Simulation summary

r²SCAN+rVV10 run on monoclinic C2H10MgN8O4 (space group P21/c, monoclinic) finished: elastic constant C46 = 12.0 GPa
r²SCAN+rVV10 run on triclinic C13H12N2O (space group P-1, triclinic) finished: elastic constant C11 = 23.1 GPa, elastic constant C12 = 10.7 GPa, elastic constant C13 = 8.8 GPa, elastic constant C22 = 18.4 GPa, elastic constant C23 = 8.5 GPa, elastic constant C33 = 30.1 GPa
r²SCAN+rVV10 run on OsSe2Br12 (space group C2/m) finished: elastic constant C11 = 26.8 GPa, elastic constant C12 = 6.9 GPa, elastic constant C13 = 8.1 GPa, elastic constant C22 = 25.6 GPa, elastic constant C23 = 6.6 GPa, elastic constant C33 = 18.9 GPa
r2SCAN meta-GGA run on CaB4O6F2 (space group P-1) finished: elastic constant C24 = -6.0 GPa, elastic constant C25 = -0.9 GPa, elastic constant C26 = -17.1 GPa, elastic constant C34 = -6.7 GPa, elastic constant C35 = -1.3 GPa, elastic constant C36 = 3.2 GPa